{"compound": "Ga2Fe3Cr3", "space_group": "Pmmm", "method": "MACE-MPA-0 (machine-learned potential)", "remark": "without LO-TO splitting", "ω_max(Γ) [1/cm]": 265}
{"compound": "In5Br4I", "space_group": "C2/m", "method": "PET-MAD-S 1.6 (machine-learned potential)", "remark": "without LO-TO splitting", "ω_max(Γ) [1/cm]": 96}
{"compound": "Zn2HgBeTe2Se2", "space_group": "P1", "method": "MACE-MPA-0 (machine-learned potential)", "remark": "without LO-TO splitting", "ω_max(Γ) [1/cm]": 425}
{"compound": "TaFeSr2O6", "space_group": "P4/mmm", "method": "PET-OMat-S (machine-learned potential)", "remark": "without LO-TO splitting", "ω_max(Γ) [1/cm]": 749}